DFT results

r2SCAN+SOC run on Ca4MgIn3 (R-3m), Hg_In defect (14-fold site), 1 of 12 replaced finished: substitution energy E_sub = -0.08 eV
r2SCAN meta-GGA run on Rh2CuAl3 (P4/mmm), (101) surface, 11.2 Å film finished: work function Φ = 4.08 eV
r2SCAN+rVV10 run on Co2ZnGe (P4/mmm) finished: formation energy = 0.00 eV/atom
SG4 run on Ba2Pd4Zn3Ga (P-4m2) finished: near-Fermi-level density of states (DOS, window half-width ≈ 0.4 eV) = 0.453 states/eV per atom
DFT (PBEsol) run on Nb2CN (P-6m2), neutral C vacancy (site 2 of 2), 48-atom cell, from the pure elements finished: E_f = 0.67 eV
HISS run on Al2SbBi, (110) thin film, approximately 9 Å thick, with P on the outermost Bi sites finished: E_vac − E_VBM = 5.44 eV
HSE06 hybrid DFT run on Ag2Al2SeS3 (C2) finished: G_H = 21.63 GPa, isotropic Young's modulus in the Voigt–Reuss–Hill (VRH) scheme = 58.27 GPa, energy of mixing ΔE_mix (reference states: AgAlS2 and AgAlSe2, both in space group I-42d) = 3.751 meV atom⁻¹, ν (Hill average) = 0.347, speed of sound (longitudinal, polycrystalline) = 4.704 km/s, isotropic aggregate V_S = 2.276 km/s
DFT (PBEsol) run on VCoSi (R-3m) (remark: without LO-TO splitting) finished: ω_max(Γ) = 379 cm⁻¹
r2SCAN+SOC run on Sr2Cu4AsSb3 (P-4m2), neutral As_Sb defect (4-fold site), supercell size: 30 atoms, reference: pure elements (remark: doubtful: it includes the strain energy of another functional's geometry) finished: E_f = -0.29 eV
HSE06 hybrid DFT run on FeAs4 (C2/m) (remark: doubtful: it includes the strain energy of another functional's geometry) finished: formation energy = -0.03 eV/atom
DFT (PBEsol) run on (100)-oriented KNaEuNbO5 surface (P4/nmm), 5.6 Å thick layer finished: mean nearest-neighbour distance = 2.076 Å, film thickness measured between the outermost atomic centers = 4.617 Å, closest atom–atom distance = 1.833 Å
AK13 run on In5Ga2P7 (R3m), Ge_Ga defect (site 2 of 2), 1 of 6 replaced (remark: doubtful: the moment doesn't fit the electron count, so bands are partly filled on this k-mesh) finished: net μ_spin per cell = 0.879 Bohr magnetons, highest spin magnetic moment among all atomic sites = 0.135 Bohr magnetons